Task: estimate the HISS result for a Si dangling bond (backed by three Si, a centre of the Pb family) near the interface of SiO2 on (001) silicon (model 2) (1.2 Å into the Si from interface 2, total charge 0, reaction: Si-H + H2O → Si-OH + H2) (remark: one path at one site in one model; not checked against measurements).
Answer: energy of the initial state with respect to a lone neutral passivated site and a free H2O molecule 0.47 eV and EFS relative to isolated neutral passivated site + H2O(g) 0.23 eV

Task: estimate the HISS result for a first-layer C_Si antisite with one dangling bond and three C nearest neighbors close to the SiO2 interface on the polar surfaces of 4H-SiC (model 4) (0.9 Å into the 4H-SiC from interface 1, the Si face, (0001), of 4H-SiC against SiO2, total charge 0, reaction: C-H + H2O → C-OH + H2) (remark: one path at one site in one model; not checked against measurements).
Answer: energy of the initial state with respect to a lone neutral passivated site and a free H2O molecule 0.21 eV and transition-state energy relative to the isolated neutral passivated site and gas-phase H2O 5.37 eV

Q: What does HISS give for a dangling bond on a Si atom with two Si-Ge bonds and one Si-O bond near the interface of a HfO2/SiO2 gate stack on Si0.75Ge0.25(001) pseudomorphically strained to Si (0.4 Å into the Si0.75Ge0.25 from interface 4, the lower (001) face of Si0.75Ge0.25 against SiO2, total charge 0, reaction: Si-H + H2O → Si-OH + H2) (remark: one path at one site in one model; the molecule starts bonded to another atom; not checked against measurements)?
A: The energy of the initial state with respect to a lone neutral passivated site and a free H2O molecule is -1.30 eV.